Within rev-vdW-DF2, monoclinic Au2Ge2BiSb (Pm) (remark: doubtful: it includes the strain energy of another functional's geometry) is found to have an AuGeBi–AuGeSb mixing energy (P3m1 endmembers as reference) of 3.157 meV/atom.